First-principles data

Compound	System	Method	Remark	Result
HF-induced splitting of Si(OH)2F-OSi(OH)3 (SiO2 model cluster) at its Si–O bond under aqueous conditions	+1 explicit H2O, [etchant] = 1 M, associative route	PBE0-D3(BJ)/SMD//B3LYP-D4	this method missed its lab check; in ωB97M-V/SMD it lies below a neighboring minimum, so is no barrier from that side	G(TS2) − G(separated reactants) for H transfer at 25 °C 26.7 kJ mol⁻¹
wet-etch step in which aqueous HF2⁻ cleaves SiH3-Br at the Si-Br bond	3 added explicit waters, c(etchant) = 1 mol/L, along the associative path	PBE0-D3(BJ)/SMD//B3LYP-D4	this method missed its lab check; no saddle was found, so a constrained structure stands in for it	Gibbs energy at 25 °C of the second transition state, where the silicon–bromine bond breaks, referenced to infinitely separated reactants -19.2 kJ mol⁻¹
germanium-silicon bond oxidation by an aqueous etchant of H2O2 plus NH3 in the Ge(OH)3-SiH3 cluster used to model SiGe	microsolvated by 3 additional waters, 1 M etchant with its components preassociated, oxidation via a stepwise route	PBE0-D3(BJ)/SMD//B3LYP-D4	this method missed its lab check; no saddle was found, so a constrained structure stands in for it	Gibbs energy at 25 °C of the second transition state, where the germanium–silicon bond breaks, referenced to infinitely separated reactants 29.3 kJ mol⁻¹
the aqueous cleavage of the Si-H bond of SiH(GeH3)2-H (a cluster model of SiGe) by OH⁻ with N(CH3)4⁺	3 further explicit waters, etchant at 1 mol/L, its parts already together, associative path	ωB97M-V/SMD//B3LYP-D4	this method missed its lab check; no saddle was found, so a constrained structure stands in for it	Gibbs energy at 25 °C of the second transition state, where the silicon–hydrogen bond breaks, referenced to infinitely separated reactants 61.4 kJ mol⁻¹
the aqueous cleavage of the In-O bond of [In(OH)3-OSi(OH)3]⁻ (a cluster model of a silicate of In) by H3PO4	3 further explicit waters, etchant at 1 mol/L, a path on which the metal first binds the new group	r²SCAN-D4/SMD//B3LYP-D4	this method missed its lab check; in ωB97M-V/SMD it lies below a neighboring minimum, so is no barrier from that side; includes the metal's uptake of water; the metal may hold too few waters; forms with a further bridge, which can be much lower, were left out	G(TS2) − G(separated reactants) for H transfer at 25 °C -81.4 kJ mol⁻¹
splitting of the Si–Br bond in Si(SiH3)3–Br (a cluster mimicking Si after halogen-based etching) by molecular water under aqueous conditions	+4 explicit H2O, pure H2O, associative	LC-ωPBE-D3(BJ)/SMD//B3LYP-D4	this method missed its lab check; in ωB97M-V/SMD it lies below a neighboring minimum, so is no barrier from that side	Gibbs free energy ΔG at 25 °C of the second transition state, in which the Si–Br bond breaks and H is transferred, referenced to infinitely separated reactants 11.8 kJ mol⁻¹
neutral Si–N hydrolysis of Si(OH)3-NHSiH3 (Si3N4 cluster model) in water	1 extra explicit H2O, pure water with no added etchant, stepwise via adduct	ωB97M-V/C-PCM//B3LYP-D4	this method missed its lab check; in ωB97M-V/SMD it lies below a neighboring minimum, so is no barrier from that side	Gibbs energy at 25 °C of the second transition state, where the silicon–nitrogen bond breaks, referenced to infinitely separated reactants 24.0 kJ mol⁻¹
aqueous oxidation of the Si-Si bond of Si(OH)3-SiH2PH2 (a cluster model of phosphorus-doped silicon) by peracetic acid	stepwise oxidation mechanism, 3 additional explicit waters, etchant concentration 1 mol/L	LC-ωPBE-D3(BJ)/SMD//B3LYP-D4	this method missed its lab check; in ωB97M-V/SMD it lies below a neighboring minimum, so is no barrier from that side	G(TS2) − G(separated reactants) for H transfer at 25 °C 60.0 kJ mol⁻¹
the aqueous cleavage of the Sn-O bond of Sn(OH)3-OSn(OH)3 (a cluster model of SnO2) by H2PO4⁻	3 further explicit waters, etchant at 1 mol/L, a path on which the metal first binds the new group	PBE0-D3(BJ)/SMD//B3LYP-D4	this method missed its lab check; no saddle was found, so a constrained structure stands in for it; includes the metal's uptake of water; the metal may hold too few waters; forms with a further bridge, which can be much lower, were left out	Gibbs energy at 25 °C of the second transition state, where the tin–oxygen bond breaks, referenced to infinitely separated reactants -71.2 kJ mol⁻¹
aqueous cleavage of the Si-N bond of Si(OH)F2-NHSiH3 (a cluster model of silicon nitride) by the HO2⁻ anion with its O-O bond intact	3 added explicit waters, c(etchant) = 1 mol/L, along the associative path	PBE0-D3(BJ)/SMD//B3LYP-D4	this method missed its lab check; in ωB97M-V/SMD it lies below a neighboring minimum, so is no barrier from that side	G(TS2) − G(separated reactants) for H transfer at 25 °C -6.0 kJ mol⁻¹; ΔG‡ of TS4 (Si–N bond scission) measured from the separated reactants at 25 °C 6.7 kJ mol⁻¹
cleavage of the Ge–O bond by H3PO4 in water for the Ge(OH)3-OSiH3 cluster model of oxidized SiGe	2 added explicit waters, c(etchant) = 1 mol/L, along the associative path	ωB97M-V/C-PCM//B3LYP-D4	this method missed its lab check; in ωB97M-V/SMD it lies below a neighboring minimum, so is no barrier from that side	G(TS2) − G(separated reactants) for H transfer at 25 °C 32.6 kJ mol⁻¹
the aqueous oxidation of the Si-Si bond of SiH3-SiH3 (a cluster model of silicon) by H2O2 with HCl	3 further explicit waters, etchant at 1 mol/L, its parts already together, multistep oxidation	ωB97M-V/SMD//B3LYP-D4	this method missed its lab check; in ωB97M-V/SMD it lies below a neighboring minimum, so is no barrier from that side	relative free energy ΔG of transition state 2 (Si–O formation with rupture of Si–Si and O–O) at 25 °C with the separated reactants taken as zero 133.0 kJ mol⁻¹